Calculated properties

According to HSE06 hybrid DFT, a two-dimensional (2D) nanosheet of Bi2Sb2SeTe5 [P2/m] (thickness of 2 layers) has an ionization energy of 5.05 eV. According to MACE-MPA-0 (machine-learned potential), platinum incorporated on the iron sublattice (Pt_Fe) in FeNi2 [I4/mmm] (sublattice concentration 1/9) has a substitution energy of -0.17 eV. According to DFT (PBEsol), the (11-20) surface plane of AuCuSn2 [P312] (thickness t = 3.7 Å) has a density of states within about 0.2 eV of the Fermi level of 0.422 states/eV per atom. According to PBE+D3(BJ), a neutral iodine-on-mercury antisite defect (I_Hg) in HgI4Mg [P21/m] (24-atom host supercell) has a largest spin moment on one atom of 0.221 μB. At the DFT (PBEsol) level, HfN2Nb [P-6m2] (remark: doubtful: it includes the strain energy of another functional's geometry) shows a formation energy of -1.56 eV/atom. At the PBE+D3(BJ) level, Al2AsP [P4/mmm] (remark: doubtful) shows a density of states within about 0.4 eV of the Fermi level of 0.333 states/eV per atom. According to r2SCAN meta-GGA, F substituting for C (site 3 of 3) in Ti8C5 [R-3m] (1 in 10) has a substitution energy of -2.25 eV. According to DFT (PBEsol), phosphorus incorporated on the oxygen sublattice (P_O) (next to 2 Ir and 1 Ru) in IrO4Ru [Cmmm] (-1.5% (100) epitaxial strain ({110} in tetragonal indexing), dopant fraction 1/16) has a substitution energy of 3.10 eV. According to PBEsol+U, a neutral oxygen vacancy (V_O) in a sheet of NiO2 (biaxial strain ε∥ = -1.5%, cell size 36 atoms) has a calculated widest gap near the Fermi level of 1.009 eV and a calculated gap between filled and empty levels of 1.009 eV. According to HSE06@PBE, matlockite-type BaFI has a calculated smallest direct gap of 4.824 eV. According to DFT-LDA, the (001) surface plane of Ge2LaTi [Cmcm] (thickness t = 6.2 Å) (remark: doubtful: it includes the strain energy of another functional's geometry) has a surface energy of 1.54 J/m2. At the DFT (PBEsol) level, Ge3Si [P3m1] shows a lattice constant a of 3.948 Å and a lattice constant c of 13.01 Å. At the DFT (PBEsol) level, phosphorus incorporated on the carbon sublattice (P_C) in CGeSi2 [P-4m2] (sublattice concentration 1/8) shows a lattice constant a of 3.508 Å, a lattice constant c of 5.033 Å, a mean distance from the doped site to its 4 nearest neighbours of 2.351 Å and a change in volume per atom of 3.978 %. According to DFT-LDA, a two-dimensional (2D) nanosheet of Sb2SnTe4 [R-3m] (thickness of 2 layers) has an electron affinity of 4.45 eV. At the DFT (PBE) level, CaO6PbRuTi [I-4] shows a formation energy of -2.05 eV/atom. At the DFT (PBEsol) level, a neutral hafnium vacancy (V_Hf) in C49 Ge2Hf (30-atom host supercell) shows a density of states within about 0.4 eV of the Fermi level of 0.270 states/eV per atom. According to SCAN, a neutral scandium-on-platinum antisite defect (Sc_Pt) in CaPt4Sc [F-43m] (24-atom cell, μi = μi(pure element)) (remark: doubtful: it includes the strain energy of another functional's geometry) has a formation energy of -0.21 eV. At the DFT-LDA level, N4Th3Y [Pm-3m] (remark: doubtful) shows an energy of mixing from ThN and YN in the Fm-3m structure of 18.73 meV/atom. At the PBE+D3(BJ) level, the (100) surface plane of BCsNa2O3 [Pmmn] (thickness t = 11.7 Å) shows an electron affinity of 1.80 eV. At the DFT (PBEsol) level, a neutral sulfur-on-indium antisite defect (S_In) in shandite-type Co3InS2Sn (28-atom host supercell) shows a mean outward shift of the defect site's first shell of neighbours of -0.327 Å and a largest shift of a host atom of 0.363 Å. At the DFT-LDA level, CrVO3 [R3c] (remark: not the ground state) shows a net magnetic moment of 1.00 μB/atom. At the DFT (PBE) level, the (110) surface plane of AgAl2Cu [P4mm] (thickness t = 9.9 Å) shows a work function of 4.37 eV. According to DFT (PBEsol), Cd3MgTe4 [R3m] has a volume of 34.0 Å³/atom. At the PBE+D3 level, a neutral Ge-on-Al antisite in LaAl2Ge2 [P-3m1] (under -1.5% of biaxial strain in the (0001) plane, 45-atom cell, from the pure elements) (remark: doubtful: it includes the strain energy of another functional's geometry) shows a formation energy of 0.75 eV. At the DFT (PBE) level, the (001) surface plane of Mn [Fm-3m] (thickness t = 3.5 Å) (remark: doubtful) shows a mean distance to the nearest neighbour of 2.275 Å, a distance between the film's outermost nuclei of 1.448 Å and a shortest distance between two atoms of 2.275 Å. At the DFT (PBEsol) level, Co3Fe3NiPd2 [P31m] shows a spin polarisation near the Fermi level of -72.31 % and a largest spin moment on one atom of 2.615 μB. According to LAK, rhombohedral GaLaO3 [R-3c] has a calculated band gap of 4.83 eV. As measured, GaLaO3 (orthorhombic perovskite, Pnma) has a band gap of 4.4 eV. According to PBE+D3, a two-dimensional (2D) nanosheet of BrClIn2O2 [Pmm2] (1 layer thick) (remark: doubtful) has an electron affinity of 5.02 eV. According to MACE-MPA-0 (machine-learned potential), Ge5SiTa3 [C2] has a formation energy of -0.26 eV/atom. According to vdW-DF2, the (010) surface plane of O4TiV [Cmmm] (thickness t = 13.2 Å) has a work function of 5.81 eV. According to r2SCAN+rVV10, N substituting for O in MnIn2O4 [I41/amd] (1 in 16) has a net spin moment of the cell of 1 μB and a largest spin moment on one atom of 4.072 μB. According to optB86b-vdW, C substituting for N (site 2 of 4) in GeSi2N4 [P21/m] (12.5% C) has a net spin moment of the cell of 1 μB and a largest spin moment on one atom of 0.345 μB.